DFT results

[HSE06 fit to orders] orthorhombic yttrium manganite, transition: either: Curie-Weiss temperature by the fit to orders in HSE06 = 34 K; vs experiment: Curie-Weiss temperature = -67 K (orthorhombic, magnetic susceptibility)